DFT results

crystal  space group  case  functional  remark  result
amorphous mixed oxide of indium, gallium and zinc in the atomic proportions 1:2:1  -  O atom (bonded to 3 In; 3.56 Å from the defect) at an O vacancy (charge +2; the missing O was bonded to 1 In, 1 Ga and 2 Zn; nearest metals Ga at 2.5 Å, In at 2.6 Å, Zn at 2.6 Å, Zn at 3.4 Å and Ga at 3.5 Å)  DFT (r2SCAN)  not checked against measurements; a learned potential made the glass; without the cell's charged background, about 0.2 eV higher per unit of positive charge; with the core hole its sign may differ  initial-state contribution to the O 1s binding energy shift from the average over O atoms in the defect-free film 0.12 eV; initial-state O 1s core-level binding energy shift relative to the same atom in the defect-free structure 0.26 eV
α-cristobalite SiO2(101) with 4.9 single silanols per nm²  -  band of the Si-O stretch of OH bonded to Hf and Si (one mode per cell) at the reacting site before the step O-HfCl3* + N2H4 → O-HfCl2(NHNH2)* + HCl (earlier: HfCl4 binds at O-H and loses Cl as HCl), 1.6 nm² cell  DFT-PBEsol  not checked against measurements; less sure, as it couples to atoms that were held  out-of-plane IR intensity per cell 27 km/mol
gaseous Ca(C9H23N3)(C2H12B2N)2 (C9H23N3 has SMILES CN(C)CCN(C)CCN(C)C, C2H12B2N has SMILES [BH3-][N+]([BH3-])(C)C)  -  from the crystal with space group P21/c, 4 formula units per primitive cell, hypothetical packing copied from the Ba analogue  rev-vdW-DF2  -  magnitude of the molecular dipole 6.33 D; average length of the Ca–N bonds 2.762 Å; average length of the Ca–B bonds 2.837 Å
gallium zinc oxide (amorphous, 1 Ga per 2 Zn)  -  O atom (neighbours Ga at 1.79 Å (which has 4 O), Zn at 1.87 Å (4 O), Zn at 1.93 Å (4 O)), defect-free, quenched sample 2, 1 eV broadening, energy scale calibrated to ZnO's measured peak  LAK with a full core hole on r2SCAN geometries  not checked against measurements; a learned potential made the glass  absolute height of the 1st of 2 peaks in the oxygen K-edge absorption spectrum 1.03 Mb; maximum cross-section σ_max of O K-edge absorption peak 2 of 2 0.36 Mb
rutile SnO2  P42/mnm  S substitutional on O, charge +1, spin 1/2, about C2v symmetry, nucleus: Sn with 6 O at 2.03 to 2.07 Å, 4.84 Å from the atom with the most spin  PBEsol on HSE06 geometries  this charge is never the stable one  ∫(ρ↑ − ρ↓) dV over the atom's Voronoi cell 0.000 electrons
amorphous In-Ga oxide (In:Ga = 1:1)  -  O atom (bonded to 2 In and 1 Ga; 2.80 Å from the defect) at an O vacancy with one H 4.3 Å away (charge -1; as H on metal; the missing O was bonded to 1 In and 2 Ga; the metals nearest to the vacant site are Ga at 1.6 Å, Ga at 1.7 Å, In at 1.8 Å, Ga at 2.7 Å and Ga at 4.2 Å)  DFT (r2SCAN)  not checked against measurements; a learned potential made the glass; metals trap two of the electrons, and in HSE06 such forms are almost never as stable as charge +1; without the cell's charged background, about 0.2 eV higher per unit of positive charge; with the core hole its sign may differ  initial-state contribution to the O 1s binding energy shift from the average over O atoms in the defect-free film -0.14 eV; initial-state O 1s core-level binding energy shift relative to the same atom in the defect-free structure -0.04 eV
AlCu3  Pmmn  free-standing (100) slab, 0.42 nm thick,, with the a axis shorter than b, 2 atomic layers  PBEsol on rescaled r2SCAN geometries  this method missed its lab check on elements' work functions  Φ 4.75 eV
amorphous In2O3 (a-In2O3)  -  In atom (bonded to 5 O; 3.44 Å from the defect) at interstitial H (charge -1; as a hydroxyl; nearest metals In at 2.6 Å, In at 2.7 Å, In at 2.9 Å, In at 3.2 Å and In at 3.2 Å)  HSE06 on r2SCAN geometries  such values missed their lab check, which had only other elements; a learned potential made the glass; metals trap two of the electrons, and in HSE06 such forms are almost never as stable as charge +1; includes a lasting rearrangement of the glass  ¹¹⁵In quadrupole coupling C_Q (eQV_zz/h) 121 MHz
baddeleyite-type HfO2  -  interstitial Fe, net spin 3 μB at charge +1 and 2 μB at charge 0  HISS + one-dimensional multiphonon theory with HSE06 coupling  one vibration describes it poorly; from an extrapolated curve; near or past the s-wave limit, so it only shows fast capture; such values missed their lab check badly, and real capture can be far faster  electron capture cross-section σn at 300 K via direct multiphonon emission, defect charge q = +1 before capture 2.7e-13 cm²
MFM capacitor at V = 0 (film: Pca21 Hf0.5Zr0.5O2 (001), both electrodes: W (110))  -  8 cation planes thick, ordered alloy, at +2% biaxial strain, bcc W strained to fit the film, abrupt single-domain model, polarization counted from cubic fluorite  PBEsol on r2SCAN+rVV10 geometries  the same calculation in r2SCAN+rVV10 missed its lab check; includes any change in the interface's bonding  n-type Schottky barrier for P away from the electrode relative to P toward it -0.60 eV
reaction Ru(dmpd)2* + O* → Ru(CH3C(CH2)CHC(CH2)CH2)(dmpd)* + OH* on Ru(10-15) precovered with 5.9 O per nm²  -  1.69 nm² cell, dmpd: 2,4-dimethylpentadienyl  r2SCAN+rVV10//rev-vdW-DF2  the same calculation in rev-vdW-DF2 missed its lab check on clean surfaces' barriers; the layer rearranges into a higher form than its reference, and a lower one may exist; the search may have missed a lower arrangement of the layer  barrier height from the separately adsorbed reactants 1.41 eV
clean Si(001)-2×1, with its top two layers of Ge  -  neutral Te atom on Si's site, 2.36 nm² cell  rev-vdW-DF2//r2SCAN+rVV10  r2SCAN+rVV10 missed its lab check; its electronic state is in doubt; may include the trapping of the dopant's carrier  segregation energy from layer 9 to layer 4 (between dimer rows), negative if favorable -0.52 eV
Si(110) covered with hydrogen except at the reacting site  -  those unreacted Si-H bonds that were held in place (9 per cell) around the step GeH3* → GeH* + H2(g) (at two bonded surface atoms (Si-GeH3 and Si-H)), 1.3 nm² cell  finite-field PBEsol  not checked against measurements; the product may have lower forms; each bond is taken as a local mode  integrated molar absorption coefficient summed over their IR stretching bands (after the step, field normal to the surface) 51 km/mol
ZnGaInO4  P2/m  Zn-on-Ga antisite complexed with a Ga vacancy defect, with its cations ordered, net spin 1 μB at charge -1 and 0 μB at charge -2  HISS  one charge is never the lowest (negative U); the spin is unsure; the pair isn't bound at some charges; such barriers missed their lab check, and real ones can be far lower  classical electron-capture energy barrier from the crossing of the configuration-coordinate curves, initial charge -1 0.04 eV; Marcus activation energy for electron capture by the defect in charge state -1 0.04 eV; Marcus barrier for valence-band hole capture by the -2 charge state 0.21 eV
near-interface Si dangling-bond defect backed by one Si and two O in SiO2 on Si(110)  -  1.4 Å into the amorphous SiO2 from interface 1, total charge 0, reaction: Si-H + NH3 → Si-NH2 + H2  DFT (r2SCAN)  one path at one site in one model; an end point may not be fully relaxed; more than one step, with one saddle converged; not checked against measurements  barrier height for the reverse reaction 2.08 eV
4H-SiC  P63mc  vanadium substitutional on Si complexed with a C interstitial, 4H polytype, charge +1, spin 1, on the quasi-cubic site of Si, about C3v symmetry, nucleus: Si with 4 C at 1.85 to 1.96 Å and 1 V at 2.58 Å, 2.58 Å from the atom with the most spin, mean of 3 alike  hybrid DFT (HSE06)  the ground state is unsure  ∫(ρ↑ − ρ↓) dV over the atom's Voronoi cell 0.020 electrons; site-projected net spin of s character (PAW sphere) 0.002 electrons; integrated p spin density inside the atomic PAW sphere 0.004 electrons; integrated d spin density inside the atomic PAW sphere 0.008 electrons
h-BN  P63/mmc  C on B's site next to a vacancy of N, at the measured lattice, charge +1, spin 1/2, about C2v symmetry, nucleus: B with 3 N at 1.44 to 1.50 Å, 2.45 Å from the atom with the most spin, mean of 2 alike  hybrid DFT (HSE06)  in a test radical the isotropic part was over 25% off the all-electron value  smallest-magnitude principal value of the ¹¹B hyperfine tensor 4.46 MHz; intermediate-magnitude principal value of the ¹¹B hyperfine tensor 5.36 MHz; ¹¹B hyperfine tensor eigenvalue of largest magnitude 10.2 MHz; part of the ¹¹B hyperfine constant a_iso due to core-electron spin polarization -1.18 MHz
amorphous Ga-Zn oxide (Ga:Zn = 5:1)  -  Ga atom (bonded to 5 O at 1.86 to 2.13 Å), defect-free, quenched sample 6  r2SCAN with semicore states  such values missed their lab check; a learned potential made the glass  C_Q(⁷¹Ga) -21.2 MHz
isomerization of the cyclic adsorbate cyclo[CCCH2CH2CH(O)CCHCH]* to ring-opened CHCHCCH(O)CH2CH2CC* on Ir(100)  -  -  harmonic transition-state theory on rev-vdW-DF2  this method missed its lab check on barriers  200 °C forward rate constant, log10(k/s⁻¹) 5.4; 300 °C forward rate constant, log10(k/s⁻¹) 6.8; 400 °C forward rate constant, log10(k/s⁻¹) 7.7; log₁₀ of the backward rate constant kb (s⁻¹) at 300 °C -1.6
a regular Al-O bond near the interface of amorphous Al2O3 on amorphous SiO2  -  0.1 Å into the amorphous Al2O3 from interface 2, total charge 0, reaction: Al-O + H2 → Al-H + H-O  r2SCAN+rVV10  one path at one site in one model; the bonds that change differ from those named; not checked against measurements  IS energy referenced to the separated reactants, neutral site and gas-phase H2 0.38 eV; FS energy referenced to the separated reactants, neutral site and gas-phase H2 1.28 eV
product complex for the gas-phase ligand-exchange reaction PtF6 + SiH2Cl2 → PtClF5 + SiH2ClF  -  triplet  ωB97X-D3(BJ)  -  Si–F distance (bond formed in the reaction) 1.59 Å; Mayer bond order of the Si–F bond formed in the reaction 1.21
bare InP(110)  -  Al atom (in C2H6Al; bonded to 2 C, and to 2 P of the surface) of the adsorbed product of the step AlMe3 → AlMe2* + Me*, coverage 0.68 per nm²  r2SCAN+rVV10  the product may have lower forms  d_min(Al–C) 1.95 Å; maximum Al–C bond length 1.98 Å; closest Al–P contact distance to the surface 2.48 Å; maximum Al–P bond distance to the substrate 2.59 Å; z − z(top heavy atom of the adsorbate-free surface) 1.3 Å
clean AlSb(110)  -  reaction PH3(g) → PH2* + H* (dissociative adsorption; PH2 goes to the Al atom and H to the Sb atom) at two bonded surface atoms (bare Al and bare Sb), 1.61 nm² cell  r2SCAN+rVV10  this method missed its lab check on barriers  transition-state energy relative to the adsorbed state 1.35 eV; TS energy vs. separated reactants 0.36 eV; activation energy for the back reaction 0.55 eV
Mo(110)/a-Al2O3/Mo(110) stack with 6.2 extra O atoms per nm²  -  C on O's site (0.9 Å outside the electrode's outer plane; nearest its centre are C at 0.0 Å, Al at 1.9 Å and Mo at 2.0 Å) in a stack  PBEsol on r2SCAN geometries  atoms' shifts narrowly missed their lab check; one small model of the interface; the stack has a lower, rebuilt form; includes a wider rearrangement of the stack; atoms move off their sites  defect-induced ΔEB(O 1s) (initial state, one atom 3.0 Å from the defect center, higher of 2 distinct values there) 0.13 eV; defect-induced O 1s core-level binding energy shift (initial-state approximation, single atom at 3.2 Å from the defect centre, lower-valued of 2 groups there) -0.34 eV; defect-induced ΔEB(O 1s) (initial state, one atom 3.2 Å from the defect center, higher of 2 distinct values there) 0.20 eV; defect-induced Mo 3d core-level binding-energy shift without final-state effects, for an individual atom 3.2 Å from the defect centre 0.00 eV; defect-induced O 1s core-level binding-energy shift without final-state effects, for an individual atom 3.4 Å from the defect centre -0.09 eV; defect-induced O 1s core-level binding-energy shift without final-state effects, for an individual atom 3.6 Å from the defect centre -0.11 eV
Zn2SnO4 (P4122) with 12.5% of the Zn sites occupied by Al (3.1×10²¹ cm⁻³)  -  periodic array of neutral dopants, site beside 6 O, at the undoped r2SCAN lattice, no spin-orbit coupling  DFT (r2SCAN)  not checked against measurements  band velocity renormalization v/v_undoped at the Fermi surface (corrected for Brillouin-zone folding) 0.95; unfolded-band spectral weight at kF 96 %; relative Al weight in the band's Fermi-surface states 0.9 %; wavefunction weight of the undoped band on the replaced atom at kF 1.9 %
cubic Y2O3  Ia-3  Zr on Y's site next to interstitial H, charge -1, spin 1/2, on the Y site with 6 O at a mean 2.28 Å, about C1 symmetry, nucleus: O with 4 Y at 2.24 to 2.31 Å, 4.08 Å from the atom with the most spin  hybrid DFT (HSE06)  -  integrated p spin density inside the atomic PAW sphere 0.009 electrons
WSi2  I4/mmm  vacancy-mediated Cd diffusion, on Si's site, paired with a vacancy of Si  RPBE on r2SCAN geometries  not checked against measurements; activation energies built on it missed their lab check  in-plane migration barrier, (001) plane 0.79 eV; upper bound on the 3D migration barrier 1.53 eV; highest transition-state energy among the impurity hops, referenced to the ground-state impurity–vacancy complex 0.45 eV
interstitial H near Si3N4-covered polar faces of Al0.25Ga0.75N  -  2.0 Å into the Al0.25Ga0.75N from interface 2, the N face, (000-1), of Al0.25Ga0.75N against Si3N4, bonded to 1 N at charge +1, bonded to 3 Al at charge -1, Fermi level at the VBM of Al0.25Ga0.75N, against H2 molecules  hybrid DFT (HSE06)  one site in one model; not checked against measurements  formation energy (q = +1) -1.85 eV; formation energy (q = 0) 2.65 eV; formation energy (q = -1) 4.49 eV
tetragonal P42/nmc Hf0.75Zr0.25O2 with Al substituting 6.25% of the cation sites and charge-compensating vacancies on 1.56% of the O sites  -  stress-free, one quasi-random Hf23Zr7Al2O63 cell  DFT-PBEsol  the same calculation in r2SCAN+rVV10 missed its lab check; the tetragonal cell is distorted, and is tetragonal only on average; the cell is held, and may deform if free  mean static relative permittivity at constant strain 52.5; smallest principal static relative permittivity, strain-clamped 22.0; intermediate principal value of the clamped static dielectric tensor 46.7; highest principal component of the static clamped-strain permittivity 88.7
AlAs  F-43m  substitutional Cu on the Al site at the Al-core 30° Shockley partial, Burgers vector 1/6⟨112⟩, line along ⟨110⟩, glide plane (111), core structure: glide set, with its core atoms paired along the line, one defect per 16.1 Å of line  HSE06 on r2SCAN geometries  not checked against measurements  lowest-formation-energy charge state in the dislocation core, EF at midgap 0.00 e; most stable charge state in the bulk with the Fermi level at mid-gap -1 e; (+2/0) transition level above the bulk valence band maximum for the defect at the dislocation core 0.92 eV; +1/0 charge-state transition energy in the bulk crystal, away from the dislocation, referenced to the bulk valence band edge 0.08 eV; 0/-1 charge-state transition energy in the bulk crystal, away from the dislocation, referenced to the bulk valence band edge 0.47 eV; -1/-2 charge-state transition energy in the bulk crystal, away from the dislocation, referenced to the bulk valence band edge 1.05 eV
4-atom Mn cluster on TiN(111) capped by 1 ML O occupying the N sites of the following layer  -  unreacted with the surface  RPBE  the same calculation in r2SCAN+rVV10 missed its lab check; an idealized termination  energy of the non-flat (heaped or upright) geometry referenced to the flat-lying geometry 0.00 eV
phosphorus interstitial in the subsurface region of Mo3Si(110) (Si-terminated)  -  1.5 P atoms/nm², most stable site up to 2.15 Å deep  rev-vdW-DF2  a host atom moved far off its site; metastable, as a structure with a displaced host atom lies lower  lowest of the three vibrational frequencies of P (host atoms fixed) 218 cm-1; ν_mid(P) (middle of 3 modes, fixed host) 246 cm-1; highest of the three P normal-mode frequencies in a rigid host 490 cm-1